Calculated properties

CdZn5O6 (Cm), +1.2% biaxial strain in the (100) plane
functional: revPBE
energy relative to the unstrained structure: 2.319 meV/atom
mean in-plane normal stress in the tension-positive convention: 2.240 GPa